Computed values

With r2SCAN, we obtain for Pd2Ni2GeTi [P4mm] a cell volume per atom of 14 Å3/atom.